Formula & Case & Theory & R_W–F [Å] & Shortest centre–ligand W–Cl bond distance [Å] & Maximum W–Cl distance (central atom to ligand) [Å] & Minimum Cl-W-Cl angle [°] & Largest Cl–W–Cl bond angle [°] & Smallest Cl–W–F bond angle [°] \\
\hline
gaseous WFCl5⁻ & doublet, anion of: pentachlorofluorotungsten & ωB97X-D3(BJ) & 1.850 & 2.304 & 2.344 & 90 & 179 & 89 \\